| Formula | Symmetry | Case | Method | Remark | Result | expt. |
|---|---|---|---|---|---|---|
| rhombohedral CdNiBa2 | R3m | - | DFT-PBEsol | - | density of states within about 0.2 eV of the Fermi level 0.839 states/eV per atom; mean Fermi velocity 3.069 10⁵ m/s; shear modulus (Hill average) 4.08 GPa; Young's modulus (Hill average) 11.35 GPa; elastic constant C11 33.54 GPa; elastic constant C12 28.14 GPa | - |
| rhombohedral ordered ZnS0.2Se0.4Te0.4 | R3m | - | DFT-PBEsol | - | density of states within about 0.2 eV of the Fermi level 0.250 states/eV per atom | - |
| orthorhombic GaB4P4Sb | Imm2 | - | r2SCAN-L | - | density of states within about 0.2 eV of the Fermi level 0.019 states/eV per atom | - |
| tetragonal AgIrTi2 | P4/mmm | - | LDA+SOC | - | density of states within about 0.2 eV of the Fermi level 1.064 states/eV per atom; mean Fermi velocity 2.737 10⁵ m/s | - |
| hexagonal AlW2 | P6_3/mmc | - | AM05 | - | density of states within about 0.2 eV of the Fermi level 0.699 states/eV per atom | - |
| tetragonal GaMgBa | P4/nmm | - | HISS | - | density of states within about 0.2 eV of the Fermi level 0.651 states/eV per atom | - |
| trigonal Eu2O2Se | P-3m1 | ε_[11-20] = -1%, uniaxial | PBEsol+SOC | - | density of states within about 0.2 eV of the Fermi level 1.796 states/eV per atom; largest spin moment on one atom 6.059 μB; largest orbital moment on one atom, in size 0.950 μB | - |
| TiRuRh2 | P4/mmm | - | DFT-r2SCAN | - | density of states within about 0.2 eV of the Fermi level 1.025 states/eV per atom; mean Fermi velocity 4.067 10⁵ m/s; Drude plasma energy (mean over directions) 6.602 eV; Drude plasma energy (in the basal plane) 6.407 eV; Drude plasma energy (along c) 6.976 eV; resistivity times mean free path, ρλ (mean over directions) 5.896 10⁻¹⁶ Ω m² | - |
| orthorhombic ordered Si0.5Ge0.125Sn0.375 | Cmm2 | (001)-plane biaxial strain: +4.5% | DFT-r2SCAN | - | density of states within about 0.2 eV of the Fermi level 0.028 states/eV per atom; energy relative to the unstrained cell 35.17 meV/atom; mean in-plane stress, positive in tension 4.604 GPa | - |
| monoclinic W2CrCN2 | C2 | P = 5 GPa | DFT-HSE06 | - | density of states within about 0.2 eV of the Fermi level 0.184 states/eV per atom; spin polarisation near the Fermi level 68.31 %; largest spin moment on one atom 2.242 μB | - |
| cubic GaCo2Hf | Fm-3m | ε_[111] = -1%, uniaxial | DFT-PBEsol | - | density of states within about 0.2 eV of the Fermi level 0.440 states/eV per atom; mean Fermi velocity 3.453 10⁵ m/s; spin polarisation near the Fermi level 58.61 %; largest spin moment on one atom 0.563 μB; energy relative to the unstrained cell 1.100 meV/atom; uniaxial stress, positive in tension -2.711 GPa | - |
| orthorhombic ordered Ti0.5Hf0.5 | Pmma | - | DFT (LDA) | - | density of states within about 0.2 eV of the Fermi level 1.130 states/eV per atom; mean Fermi velocity 2.590 10⁵ m/s | - |
| orthorhombic TiHf2N | Cmmm | - | HISS | - | density of states within about 0.2 eV of the Fermi level 0.377 states/eV per atom; mean Fermi velocity 4.545 10⁵ m/s | - |
| rhombohedral Al2Ir3Zr2 | R-3m | using the Zr2Ir3In2 cell parameters | mBEEF | - | density of states within about 0.2 eV of the Fermi level 0.316 states/eV per atom | - |
| cubic CuRuP | F-43m | - | SOGGA | - | density of states within about 0.2 eV of the Fermi level 0.466 states/eV per atom; mean Fermi velocity 6.313 10⁵ m/s; shear modulus (Hill average) 71.82 GPa; Young's modulus (Hill average) 194.3 GPa; elastic constant C11 316.7 GPa; elastic constant C12 172.4 GPa | - |
| trigonal VTiHfN3 | P3m1 | (0001)-plane biaxial strain: -1.6% | r2SCAN+SOC | - | density of states within about 0.2 eV of the Fermi level 0.474 states/eV per atom; energy relative to the unstrained cell 7.305 meV/atom; mean in-plane stress, positive in tension -7.738 GPa | - |
| cubic RhMn3 | Pm-3m | +2.25% (001) biaxial strain, out-of-plane dimension fixed | DFT-r2SCAN | - | density of states within about 0.2 eV of the Fermi level 1.207 states/eV per atom; mean Fermi velocity 2.894 10⁵ m/s; spin polarisation near the Fermi level 31.76 %; largest spin moment on one atom 3.040 μB | unstrained RhMn3 (phase not stated): ordered moment 3.6 μB (for Mn, 77 K, neutron diffraction) |
| orthorhombic Al2IrRu2Ti | Cmmm | - | LAK | - | density of states within about 0.2 eV of the Fermi level 0.316 states/eV per atom | - |
| tetragonal GaRh2Hf | I4/mmm | - | mBEEF | - | density of states within about 0.2 eV of the Fermi level 0.240 states/eV per atom; mean Fermi velocity 7.534 10⁵ m/s | - |
| tetragonal Mo5V3 | P4/mmm | - | HSE12s+SOC | doubtful: the average over energy may be far from the value at the Fermi level itself, and can even change the other way | density of states within about 0.2 eV of the Fermi level 0.476 states/eV per atom | - |
| monoclinic Au5Ge | C2/m | - | DFT-PBEsol | - | density of states within about 0.2 eV of the Fermi level 0.331 states/eV per atom; shear modulus (Hill average) 15.24 GPa; Young's modulus (Hill average) 44.22 GPa; Poisson's ratio (Hill average) 0.451; longitudinal speed of sound in a polycrystal 3.165 km/s; transverse speed of sound in a polycrystal 0.945 km/s | - |
| Zr2S | P63/mmc | +0.75% uniaxial strain along [0001] | GFN1-xTB (tight binding) | - | density of states within about 0.2 eV of the Fermi level 4.050 states/eV per atom; energy relative to the unstrained cell 0.820 meV/atom; uniaxial stress, positive in tension 0.780 GPa | - |
| monoclinic Sr2N2Cl | C2/c | - | DFT-HSE06 | doubtful: a missing or small moment may come from starting with too little spin, or none | density of states within about 0.2 eV of the Fermi level 0.134 states/eV per atom | - |
| trigonal WSTe | P-3m1 | - | DFT-HSE06 | - | density of states within about 0.2 eV of the Fermi level 0.265 states/eV per atom | - |
| VRu2Mg | Fm-3m | at 10 GPa | SCAN+rVV10 | - | density of states within about 0.2 eV of the Fermi level 0.761 states/eV per atom; mean Fermi velocity 3.971 10⁵ m/s | - |
| WTaMo4 | Cmmm | - | r2SCAN-L | - | density of states within about 0.2 eV of the Fermi level 0.489 states/eV per atom | - |
| tetragonal SnMnN2 | I-42d | - | LAK | not the ground state | density of states within about 0.2 eV of the Fermi level 0.041 states/eV per atom; spin polarisation near the Fermi level 86.48 %; largest spin moment on one atom 4.392 μB | - |
| HfSn2 | Cmcm | -2.25% biaxial strain in the (001) plane, other dimensions held | AM05 | - | density of states within about 0.2 eV of the Fermi level 0.348 states/eV per atom; energy relative to the unstrained cell 15.61 meV/atom; mean in-plane stress, positive in tension -5.325 GPa | - |
| tetragonal Cu4Zn5 | I4/mmm | - | DFT-r2SCAN | - | density of states within about 0.2 eV of the Fermi level 0.204 states/eV per atom | - |
| cubic MgRhRuTi | F-43m | - | r2SCAN-L | - | density of states within about 0.2 eV of the Fermi level 0.629 states/eV per atom; mean Fermi velocity 4.766 10⁵ m/s | - |
| cubic Al3Cu | Pm-3m | using the TiAl3 cell parameters | SCAN+rVV10 | - | density of states within about 0.2 eV of the Fermi level 0.363 states/eV per atom; mean Fermi velocity 12.29 10⁵ m/s | - |
| monoclinic VHfSe2Te2 | P2/m | - | rVV10 | - | density of states within about 0.2 eV of the Fermi level 0.446 states/eV per atom; spin polarisation near the Fermi level 62.79 %; shear modulus (Hill average) 19.11 GPa; Young's modulus (Hill average) 48.53 GPa; largest spin moment on one atom 1.434 μB; Poisson's ratio (Hill average) 0.270 | - |